Calculated properties

the aqueous cleavage of the Si-Si bond of SiF-Si at a corner of a ten-atom cage cut from silicon and capped with H, as on a (111) face (a cluster model of silicon) by F⁻ with NH4⁺, 3 further explicit waters, etchant at 1 mol/L, its parts already together, associative path / LC-ωPBE-D3(BJ)/SMD//B3LYP-D4 (remark: this method missed its lab check; the change with temperature is unreliable; B3LYP-D4 and ωB97M-V disagree, so the saddle may be misplaced) / per-bond log10 TST rate (rate in s⁻¹) for 1 M preassociated etchant at T = 80 °C: -4.4
amorphous Ga-Zn oxide (Ga:Zn = 5:1), O atom (bonded to 2 Ga and 1 Zn at 1.84 to 2.02 Å), defect-free, quenched sample 8 / HSE06 on r²SCAN geometries (remark: such values missed their lab check; a learned potential made the glass) / C_Q(¹⁷O): 5.15 MHz
t-phase ZrO2 (P42/nmc) doped with 6.25% La (cation-site basis) and 3.12% Cl (anion-site basis), zero stress, one Zr30La2O62Cl2 special quasirandom structure (SQS) / LDA (remark: the same calculation in r2SCAN+rVV10 missed its lab check; the tetragonal cell is distorted, and is tetragonal only on average) / ΔE relative to the polar Pca2_1 phase: 8.3 meV per formula unit
amorphous In-Ga-Zn oxide (In:Ga:Zn = 2:3:1), O atom (bonded to 2 In, 1 Ga and 1 Zn; 3.53 Å from the defect) at an O vacancy with one H 2.1 Å away (charge -1; as H on metal; the missing O was bonded to 1 In and 2 Ga; the metals nearest to the vacant site are Ga at 1.6 Å, Ga at 1.6 Å, In at 2.3 Å, Ga at 3.5 Å and Ga at 3.8 Å) / HSE06 on r²SCAN geometries (remark: such values missed their lab check; a learned potential made the glass; metals trap two of the electrons, and in HSE06 such forms are almost never as stable as charge +1) / C_Q(¹⁷O): -2.53 MHz
B4 zinc oxide, Ag replacing Zn paired with a Zn vacancy, charge 0, spin 1/2, about Cs symmetry, nucleus: O with 4 Zn at 1.98 Å, 2.98 Å from the atom with the most spin / PBEsol on HSE06 geometries (remark: not a gapped ground state in this method; the sign means little, as η is near 1) / eQV_zz/h at the ¹⁷O nucleus: -0.34 MHz
ordered Hf0.5Zr0.5O2 (No. 7), Al replacing Hf paired with Ta replacing Hf, polar orthorhombic phase, Hf and Zr in alternate (001) planes, charge +1, spin 1/2, about C1 symmetry, nucleus: Ta with 7 O at 1.92 to 2.28 Å, part of the defect, 4.18 Å from the atom with the most spin / r²SCAN on HSE06 geometries (remark: transition-metal guests' couplings missed their lab check; the isotropic part lacks core polarization; in a test radical the isotropic part was over 25% off the all-electron value) / anisotropic hf constant b(¹⁸¹Ta) (defined by A∥ = a + 2b): 0.41 MHz
gaseous SrMe2, name: dimethylstrontium / binary-encounter-Bethe (BEB) theory on G0W0 levels//ωB97X-D3(BJ) (remark: not checked against measurements) / total ionisation cross section σ_ion for 8 eV electrons: 0.349 Å² / total ionisation cross section σ_ion for 10 eV electrons: 1.61 Å² / total ionisation cross section σ_ion for 12 eV electrons: 2.73 Å² / total ionisation cross section σ_ion for 15 eV electrons: 5.18 Å² / total ionisation cross section σ_ion for 20 eV electrons: 8.17 Å² / total ionisation cross section σ_ion for 30 eV electrons: 11.6 Å²
interstitial H near the interface of Al2O3 on In-terminated InP(001), 9.1 Å into the InP from interface 1, the upper cation-terminated (001) face of InP against Al2O3, bonded to 1 P at charge +1, bonded to 1 In at charge -1 / HSE06 (remark: one site in one model; one charge is only metastable; this method missed its lab check) / (+1/0) charge transition level above the VBM of InP: 1.56 eV / energy from the +1/0 defect transition level up to the InP CBM: -0.24 eV / (+1/0) charge transition level above the a-Al2O3 VBM: 3.36 eV / conduction band minimum of amorphous Al2O3 minus the (+1/0) charge transition level: 2.08 eV
polar Pca2₁ ZrO2 containing Er on 6.25% of cation sites together with compensating O-site vacancies on 1.56% of O sites, (111) epitaxial film, biaxial strain of -2%, alloy modelled by one Zr30Er2O63 SQS, spatially uniform switching via a tetragonal structure / r2SCAN (remark: the same calculation in r2SCAN+rVV10 missed its lab check; real films switch at far lower fields) / intrinsic Ec from the steepest slope of the path (forward): 6.9 MV/cm / Ec,int from the path's maximum slope, backward direction: 5.1 MV/cm
α-cristobalite SiO2(101) surface with 4.9 single silanol groups per nm², C atom (in C4H13N2OV; bonded to 3 H and N; one of 4 alike) of the adsorbed product of the step O-V(NMe2)3* + H2O → O-V(NMe2)2(OH)* + HNMe2 (earlier: V(NMe2)4 binds at O-H and loses NMe2 as HNMe2), at a coverage of 0.61/nm² / HSE06 ΔSCF on r²SCAN+rVV10 geometries (remark: its lab check passed, but had no case like this; the product may have lower forms) / binding energy Eb of the carbon 1s level with respect to the vacuum level of the surface without adsorbates (calibrated to one measured line): 291.29 eV
the reaction AlClF2* → AlClF* + F* on Al/Ru-terminated RuAl(110) / harmonic transition-state theory on RPBE//rev-vdW-DF2 / log10(kf/s⁻¹) at 200 °C: 7.6 / log10(kf/s⁻¹) at 300 °C: 8.6 / log10(kf/s⁻¹) at 400 °C: 9.3 / log10 of the backward rate constant in site⁻¹ s⁻¹ at 300 °C and unit coverages: 12.7 / log10 of the reaction probability per gas-surface collision at 300 °C: 0.0
elementary step RhH(CO)4* + * → Rh(CO)4* + H* on Rh(111) / RPBE//rev-vdW-DF2 (remark: it probably has a faster way to split) / transition-state energy referenced to the vapour-phase reactant: -1.95 eV
niobium disilicide (No. 180), vacancy-mediated migration of Ta, occupying the Nb lattice site, associated with a missing Nb atom / r2SCAN (remark: not checked against measurements) / solute–vacancy binding enthalpy at 0 K (positive when the pair is bound): 0.00 eV
Cl⁻ + LaCl2·py channel in gas-phase DEA to the pyridine adduct LaCl3·py, py: pyridine / PBE0-D3(BJ)//ωB97X-D3(BJ) (remark: not checked against measurements) / thermodynamic threshold (T = 0 K): 1.48 eV
pristine (111) facet of Al, ordered monolayer of the sulfonic acid C8H18O3S (R-SO3H → RSO3* + ½ H2, R = octyl), 3.63 molecules/nm², 1 per cell / rev-vdW-DF2 (remark: this kind of calculation missed its lab check; such changes were mostly too negative; a thicker slab binds a little more weakly) / overlayer-induced change in work function ΔW: -0.84 eV
PtAl2 (Fm-3m), fluorite-type structure, in shear on (110) along [1-10], other stresses relaxed / r2SCAN (remark: past the peak, where the crystal may have given way; past the first instability in r2SCAN) / strain energy at 43.8% shear strain: 542.4 meV per atom